DFT results

HSE06 (partly with r²SCAN force constants) + T-matrix run on wurtzite aluminum nitride (P63mc), Zn_i, uncharged (remark: not checked against measurements) finished: phonon-scattering resonance frequency f_res = 2.5 THz
PBEsol (partly with r²SCAN force constants) + T-matrix run on diamond cubic Si (Fd-3m), Ge on Si's site, neutral (remark: not checked against measurements) finished: phonon-scattering resonance frequency f_res = 3.0 THz
PBEsol (partly with r²SCAN force constants) + T-matrix run on zincblende gallium arsenide (F-43m), Ba_Ga, q = -1, Ba displaced from the lattice site after relaxation (remark: not checked against measurements; the defect's scattering is probably a little low; a weak resonance can come from the cell's size; from a small supercell, whose images affect the defect strongly; rough, as an atom is too loosely held to be harmonic) finished: phonon-scattering resonance frequency f_res = 0.45 THz
r²SCAN + T-matrix run on cubic diamond (carbon), Pd_C, net charge: +1, unpaired electrons: 1 (remark: not checked against measurements; leaves out scattering by the defect's spin or reorientation; rough, as its spin state depends on the k-points) finished: phonon-scattering resonance frequency f_res = 4.5 THz
HSE06 (partly with r²SCAN force constants) + T-matrix run on 4H-silicon carbide, Ni_C, polytype 4H, cubic (k) C lattice site, charge state 0 (remark: not checked against measurements; from a small supercell, whose images affect the defect strongly) finished: phonon-scattering resonance frequency f_res = 3.8 THz
PBEsol (partly with r²SCAN force constants) + T-matrix run on rutile tin dioxide (P42/mnm), Hf_Sn, uncharged (remark: not checked against measurements) finished: phonon-scattering resonance frequency f_res = 2.2 THz
r²SCAN + T-matrix run on cubic aluminum phosphide, Sb_Al, uncharged (remark: not checked against measurements) finished: phonon-scattering resonance frequency f_res = 1.5 THz
r²SCAN + T-matrix run on BN (F-43m), interstitial F, charge -1 (remark: not checked against measurements; the defect's scattering is probably a little low; a weak resonance can come from the cell's size) finished: phonon-scattering resonance frequency f_res = 7.9 THz